Computed values

BaAuSbTe₃ (010) surface [P2₁/m], t_film = 4.4 Å
functional: PET-MAD-S 1.6+D3(BJ) (machine-learned potential)
specific surface energy: 0.40 J/m^2

chromium(III) iodide (CrI₃), titanium on the chromium site in a sheet, 1/8 substitution
functional: DFT (PBEsol)
CBM depth below vacuum: 4.60 eV

rock-salt hafnium mononitride, gold on the hafnium site, 1/27 substitution
functional: BLYP
density of states N(E) averaged over approximately EF ± 0.4 eV: 0.275 states/eV per atom

ZrRuRhGa (110) surface [F4̄3m], t_film = 11.0 Å
functional: DFT (r2SCAN)
work function: 4.15 eV

iron monoaluminide (FeAl) [Pm3̄m], iridium on the aluminum site, 1/16 substitution
functional: BLYP
remark: doubtful: it includes the strain energy of another functional's geometry
energy of substitution: 0.58 eV

Mg2ZnO3 [I4/mmm], H substituting for O (next to 2 Mg and 4 Zn), 1 in 15
functional: AM05
remark: doubtful: it includes the strain energy of another functional's geometry
energy of substitution: 5.80 eV

vanadium disulfide (VS₂) [Cmce]
functional: mBEEF
net spin moment: 0.33 Bohr magnetons per atom

ordered Sn₀.₄₃₇₅Ge₀.₃₇₅Si₀.₁₈₇₅ [P3m1], aluminum on the tin site (site 5 of 7), 1/21 substitution
functional: DFT (r2SCAN)
cell length a: 4.217 angstrom
unit cell dimension c: 28.18 angstrom
⟨d⟩ from the doped site to its 4 NNs: 2.519 angstrom
change in average atomic volume: -1.063 %

beta-digallium triselenide [Cc], scandium on the gallium site (site 2 of 2), 1/20 substitution
functional: hybrid DFT (HSE06)
cell length a: 6.769 angstrom
b-axis lattice constant: 11.92 angstrom
unit cell dimension c: 6.718 angstrom
⟨d⟩ from the doped site to its 4 NNs: 2.572 angstrom
change in average atomic volume: 1.293 %

CsC₂O₂ [C2/m], nitrogen on the carbon site, 1/16 substitution
functional: HSEsol
calculated largest energy gap near the Fermi level: 2.097 eV
calculated energy gap between occupied and unoccupied states: 2.097 eV
net spin magnetisation per cell: 1 μ_B
maximum local spin moment: 0.203 μ_B

ordered ZnAs₀.₂₅P₁.₇₅ [P1]
functional: DFT (PBEsol)
optical absorption threshold at 10 per micron: 2.112 eV
reflectance (589 nm): 38.07 %
index of refraction at 589 nm: 4.168
extinction coefficient at 589 nm: 0.458
index of refraction at 193 nm: 1.540
extinction coefficient at 193 nm: 2.683

Ru3Ir2NiAl2, (110) film, about 8 Å thick (on the ordered crystal's own axes)
functional: hybrid DFT (HSE06)
calculated band gap Eg: 0.00 eV